{"formula": "MoOBr2 adsorbed on the Si-terminated (10-11) surface of hexagonal MoSi2", "xc": "rev-vdW-DF2", "smallest bond length between Mo of the adsorbate and Si of the surface [angstrom]": 2.40, "minimum Mo-Mo bond length between adsorbate and surface [angstrom]": 2.56, "smallest bond length between Br of the adsorbate and Si of the surface [angstrom]": 2.49, "smallest bond length between O of the adsorbate and Si of the surface [angstrom]": 1.72, "smallest bond length between O of the adsorbate and Mo of the surface [angstrom]": 2.15, "largest Mo-Br bond length inside the adsorbate [angstrom]": 2.71}